{"formula": "hafnium germanide HfGe", "sg": "No. 62", "xc": "PET-MAD-S 1.6 (machine-learned potential)", "remark": "without LO-TO splitting", "highest optical phonon frequency at Γ [cm-1]": 224}
{"formula": "PbGe8Si3", "sg": "No. 156", "case": "external pressure of 4 GPa", "xc": "DFT (r2SCAN)", "remark": "without LO-TO splitting", "highest optical phonon frequency at Γ [cm-1]": 410}